First-principles data

nitrogen incorporated in place of oxygen in a low-density amorphous InGaZnO$_{4}$ network (mass density 4.75 g/cm³) (mean over sites) was studied in DD-PBE0 (remark: a learned potential made the glass; not checked against measurements, and a related check on crystals missed; a single hole may be bound too weakly), where its defect correlation energy U_eff equals 0.66 eV.

Within TASK, Si_C near the interface of SiO$_{2}$ with the polar (0001) and (000-1) faces of 4H-SiC (3.0 Å into the 4H-SiC from interface 2, the C face, (000-1), of 4H-SiC against SiO2, at a site bonded to 4 Si) (remark: one site in one model; includes a wider rearrangement of the stack; the same calculation in HSE06 missed its lab check) is found to have an effective electron correlation energy, U_eff, of the defect in charge state +1 of 0.49 eV.